First-principles data

We ran r²SCAN on an O atom (bonded to 3 In and 1 Zn; 2.73 Å from the defect) at an O vacancy (charge +2; the missing O was bonded to 2 In and 2 Zn; nearest metals Zn at 2.2 Å, In at 2.4 Å, In at 2.4 Å, Ga at 3.0 Å and Zn at 3.5 Å) in InGaZnO4 in the amorphous state (remark: such values missed their lab check; a learned potential made the glass; includes a lasting rearrangement of the glass) and found that its quadrupole coupling C_Q of ¹⁷O is 4.78 MHz and its field-gradient asymmetry η is 0.27.